Simulation summary

Ru2MnGa (Fm-3m), on the lattice of Co2MnGa / r²SCAN+rVV10 / DOS near EF (about ±0.2 eV) 0.260 states/eV per atom / mean carrier speed at the Fermi energy 4.321 10⁵ m/s / spin polarisation near the Fermi level 65.81 % / highest spin magnetic moment among all atomic sites 2.503 Bohr magnetons
AuLiCuPSe4 (I-4), +0.5% uniaxial strain along [001] / hybrid DFT (HSE06) / avg. transverse strain εT -0.180 %
SrAgTeCl (P4/nmm) / DFT (r2SCAN) / calculated minimum direct band gap 1.968 eV
BSe (Fmm2) / HSE06+D3 / volume 16.6 Å3/atom
Pb3ZnSe4 (Amm2) / vdW-DF2 / effective mass of electrons 0.27 m_0
AlP (P4₂/mnm) / hybrid DFT (HSE06) (remark: without LO-TO splitting) / maximum zone-center phonon frequency (no LO-TO splitting) 470 cm-1
NaLaYAg (P4mm) / WC (remark: doubtful: it includes the strain energy of another functional's geometry) / formation energy per atom 0.01 eV/atom
Ti4C3Si (Pmm2) / optB88-vdW / formation energy per atom -0.32 eV/atom
FeTeSe (Pmn2₁) / PET-OMat-S (machine-learned potential) / shear modulus (VRH average) 74.38 GPa / modulus of elasticity (Hill average) 183.3 GPa / Poisson's ratio (Voigt–Reuss–Hill average) 0.232 / polycrystalline longitudinal elastic wave velocity vl 5.266 km/s / transverse sound velocity vt of the polycrystalline aggregate 3.111 km/s / ΘD (elastic) 385.2 K
BaCF (C2/m), (001) plane strained biaxially by +1.2% / DFT-PBEsol / volume 21.1 Å3/atom
Na₂S₅ (C2/m) / SevenNet-l3i5 (machine-learned potential) / lowest optical phonon frequency at Γ (imaginary shown as negative) -271.9 cm-1
Sc₆Sn₂N (P3̄m1) / r²SCAN+rVV10 / formation energy per atom -0.97 eV/atom